| Formula | Method | Remark | Thermodynamic threshold energy at 0 K [eV] |
|---|---|---|---|
| the gas-phase ion-pair formation e⁻ + SiH2(iBu) → SiH(iBu)⁺ + H⁻ + e⁻ | ωB97M-V//ωB97X-D3(BJ) | not checked against measurements | 9.78 |
| gas-phase EI fragmentation Li(O2CH) + e⁻ → [O2CH]⁺ (rearrangement ion) + Li + 2e⁻ | r2SCAN-D4//ωB97X-D3(BJ) | not checked against measurements | 12.77 |
| gas-phase dissociative ionization e⁻ + ZrCl(NMe2)2 → ZrCl(NMe2) + NMe2⁺ + 2 e⁻ | B2GP-PLYP-D3(BJ)//ωB97X-D3(BJ) | not checked against measurements; a ground state's spin is unsure; the ion is taken intact, though it has a lower isomer | 12.95 |
| gas-phase dissociative electron attachment e⁻ + MoO2Cl2(SMe2) → MoO2Cl(SMe2) + Cl⁻ | ωB97M-V//ωB97X-D3(BJ) | not checked against measurements | -0.37 |
| the gas-phase dissociative electron attachment e⁻ + CrO2I2 → CrOI2 + O⁻ | r2SCAN-D4//ωB97X-D3(BJ) | not checked against measurements; the double hybrid and the other functionals disagree | 3.33 |
| gas-phase dissociative electron attachment e⁻ + P(OEt)3 → P(OEt)2⁻ + OEt | B2GP-PLYP-D3(BJ)//ωB97X-D3(BJ) | not checked against measurements; a structure keeps a stray imaginary mode | 3.41 |
| dissociative electron capture by gaseous Ta(SiCl3)Cl4 to give Ta(SiCl3)Cl3⁻ and atomic chlorine | ωB97M-V//ωB97X-D3(BJ) | not checked against measurements | 0.93 |
| Ta(NH2)3 + O⁻ channel of DEA to gaseous TaO(NH2)3 | B2GP-PLYP-D3(BJ)//ωB97X-D3(BJ) | not checked against measurements | 7.15 |